{"compound": "Hf2Au2InGa", "space_group": "P-4m2", "method": "DFT (LDA)", "remark": "doubtful: it includes the strain energy of another functional's geometry", "alloy formation enthalpy from the F4̄3m parent compounds HfAuIn and HfAuGa [meV/atom]": 9.796}
{"compound": "ordered HfAuIn₀.₂₅Ga₀.₇₅", "space_group": "P4̄3m", "method": "DFT (LDA)", "remark": "doubtful: it includes the strain energy of another functional's geometry", "alloy formation enthalpy from the F4̄3m parent compounds HfAuIn and HfAuGa [meV/atom]": 7.926}